Calculated properties

According to DFT (r2SCAN), MnTiN2 (space group I41/amd, #141) has a real part of the dielectric function at 633 nm of -2.3 and an imaginary part of the dielectric constant at a wavelength of 633 nm of 7.2.
According to DFT (r2SCAN), Pt3Cu (space group R-3m, #166) has a real part of the dielectric function at 633 nm of -18 and an imaginary part of the dielectric constant at a wavelength of 633 nm of 21.
According to DFT (r2SCAN), ordered In0.25Ga0.625Al0.125 (space group P-1, #2) has a real part of the dielectric function at 633 nm of -37 and an imaginary part of the dielectric constant at a wavelength of 633 nm of 36.
At the DFT (r2SCAN) level, La3BC3 (space group Cmcm, #63) shows a real part of the dielectric function at 633 nm of 11 and an imaginary part of the dielectric constant at a wavelength of 633 nm of 8.1.
According to DFT (r2SCAN), Mg2ZrPt (space group Cmcm, #63) has a real part of the dielectric function at 633 nm of -2.8 and an imaginary part of the dielectric constant at a wavelength of 633 nm of 13.
According to DFT (r2SCAN), ordered CaZr0.5Ti0.5As2 (space group P2/m, #10) has a real part of the dielectric function at 633 nm of 2.4 and an imaginary part of the dielectric constant at a wavelength of 633 nm of 9.1.
At the DFT (r2SCAN) level, Pd7Al3 (space group C2/m, #12) shows a real part of the dielectric function at 633 nm of -6.6 and an imaginary part of the dielectric constant at a wavelength of 633 nm of 21.
According to DFT (r2SCAN), HfTa2Ru (space group Immm, #71) has a real part of the dielectric function at 633 nm of 7.5 and an imaginary part of the dielectric constant at a wavelength of 633 nm of 33.
According to DFT (r2SCAN), Mg5Au2 (space group C2/c, #15) has a real part of the dielectric function at 633 nm of -22 and an imaginary part of the dielectric constant at a wavelength of 633 nm of 15.
According to DFT (r2SCAN), YFe2C2 (space group Fddd, #70) has a real part of the dielectric function at 633 nm of 3.7 and an imaginary part of the dielectric constant at a wavelength of 633 nm of 21.
At the DFT (r2SCAN) level, WFe2B4 (space group Immm, #71) shows a real part of the dielectric function at 633 nm of 5.6 and an imaginary part of the dielectric constant at a wavelength of 633 nm of 25.
At the DFT (r2SCAN) level, V2IrPd (space group P4/mmm, #123) shows a real part of the dielectric function at 633 nm of -5.8 and an imaginary part of the dielectric constant at a wavelength of 633 nm of 37.